According to HSE06 hybrid DFT, AuPtIrMn in Pmmm, #47 (same cell size and shape as TiIrPtAu) (remark: without LO-TO splitting) has a highest optical phonon frequency at Γ of 218 cm-1.
At the PBE0 level, Al4In2P3As3 in P3m1, #156 (biaxial ε∥ = -2%, (0001) plane) shows a computed band gap of 1.87 eV.
At the DFT-LDA level, AlRhRuNb in P4mm, #99 shows a computed band gap of 0.00 eV.
According to SevenNet-l3i5 (machine-learned potential), Ti6FeRuRh4 in I4/mmm (remark: doubtful: it relaxed to a cell whose proportions differ from the given one's by over 8%) has a G_VRH of 29.23 GPa, a Young's modulus (Voigt–Reuss–Hill average) of 83.12 GPa, a highest Gamma-point phonon wavenumber of the calculated cell of 293.4 cm-1, a mixing enthalpy with respect to P4/mmm Ti3FeRh2 and P4/mmm Ti3RuRh2 of 1.407 meV atom⁻¹, a Poisson's ratio from the Hill-averaged bulk and shear moduli of 0.422 and a longitudinal wave velocity of the polycrystalline aggregate of 5.177 km s⁻¹.
According to PET-OMat-S (machine-learned potential), AuPd3 in I4/mmm, #139 (biaxial ε∥ = -2.25%, (100) plane) has a volume of 15.8 Å3/atom.
At the LAK level, Na2SeI4 in I4/mmm, #139 (remark: doubtful) shows a CBM effective mass of 0.38 m_e.
According to DFT (PBEsol), Mo2TiSi2C5 in P3m1, #156 has a stiffness matrix element C33 of 411.3 GPa, a stiffness matrix element C44 of 37.42 GPa, a Poisson's ratio from the Hill-averaged bulk and shear moduli of 0.356, a longitudinal wave velocity of the polycrystalline aggregate of 7.798 km s⁻¹, a polycrystalline transverse sound velocity of 3.686 km s⁻¹ and a θD from the mean sound velocity of 544.5 K.
According to r2SCAN meta-GGA, Pb3BaS4 in Cmmm, #65 (uniaxial strain ∥ [010]: -0.8%) (remark: doubtful) has an orientationally averaged electronic relative permittivity εr,∞ of 9.914 and a direction-averaged n(0) of 3.149.
At the optB86b-vdW level, Pb3CdSnTe5 in R3m (remark: doubtful: the gap is so narrow that the bands may be inverted) shows a CBM effective mass of 0.12 m_e.
At the DFT (PBEsol) level, Mg3S2Se in R3m, #160 shows a volume of 23.7 Å3/atom.
At the r²SCAN+D4 level, ordered AlSb0.75As0.25 in P21, #4 (remark: doubtful: the gap is so narrow that the bands may be inverted) shows a harmonic mean of the directional hole effective masses of 0.122 m_e.
According to AM05, InIrS in Pmn21, #31 has a volume of 18.0 Å3/atom.
According to HSE12s, AlIn2Lu in P4/mmm, #123 has a K0 of 64 GPa.
According to HISS, AlFeMn2 in P4/mmm, #123 (remark: doubtful: it relaxed to a cell whose proportions differ from the given one's by over 8%) has a near-Fermi-level density of states (DOS, window half-width ≈ 0.2 eV) of 0.247 states/eV per atom, a spin polarization near the Fermi level of -5.87 % and a largest single-site spin moment (m_max) of 4.256 μB.
According to HSE06 hybrid DFT, W2Rh2CuAl3 in P4mm has a computed band gap of 0.00 eV.
At the PET-MAD-S 1.6 (machine-learned potential) level, Na2RbAs in Fm-3m, #225 (remark: without LO-TO splitting) shows a highest optical phonon frequency at Γ of 152 cm-1.
According to DFT (PBEsol), InBiSe3 in P21/m, #11 (remark: doubtful) has a static k value of 39.1.
At the DFT (PBEsol) level, InOs2Ta in Fm-3m, #225 shows a Poisson's ratio from the Hill-averaged bulk and shear moduli of 0.296, a longitudinal wave velocity of the polycrystalline aggregate of 5.005 km s⁻¹, a polycrystalline transverse sound velocity of 2.694 km s⁻¹ and a θD from the mean sound velocity of 355.6 K.
At the HSE06 hybrid DFT level, ordered Ta0.5Nb0.5Ru in Imma, #74 shows a near-Fermi-level density of states (DOS, window half-width ≈ 0.4 eV) of 0.653 states/eV per atom, a highest Gamma-point phonon wavenumber of the calculated cell of 240.6 cm-1 and a mixing enthalpy with respect to Cmmm TaRu and Cmmm NbRu of 0.612 meV atom⁻¹.
According to DFT (PBEsol), Sr3CaAu2Sb2 in P-4m2 has a K0 of 45 GPa.
According to DFT (PBEsol), GaAl2LuN4 in Pmm2, #25 (remark: without LO-TO splitting) has a highest optical phonon frequency at Γ of 695 cm-1.
At the r2SCAN meta-GGA level, wurtzite GaAs in P63mc shows a K0 of 72 GPa. When GaAs (F-43m) is measured, the bulk modulus is 75.4 GPa (single crystal, 298 K, from single-crystal elastic constants).
At the RPA@r²SCAN level, TaWC2 in Pmm2, #25 shows an E_form of -0.23 eV per atom.
At the TPSS level, PtIrW2 in P4/mmm, #123 shows a near-Fermi-level density of states (DOS, window half-width ≈ 0.2 eV) of 0.507 states/eV per atom and an average Fermi velocity of 5.432 10⁵ m/s.